Simulation summary

Q: What does DD-RSH-CAM give for Ti at an interstitial site (Ti_i) in wurtzite beryllium oxide (remark: the guest may have taken a host atom's site)?
A: The r_min(Ti–O), charge state q = +3 is 1.79 Å, the r_min(Ti–O), charge state q = +2 is 1.90 Å and the r_min(Ti–O), charge state q = 0 is 1.97 Å.

Task: estimate the r2SCAN result for Ti at an interstitial site (Ti_i) in zircon-type hafnium silicate (remark: this charge state isn't settled).
Answer: r_min(Ti–O), charge state q = +1 2.08 Å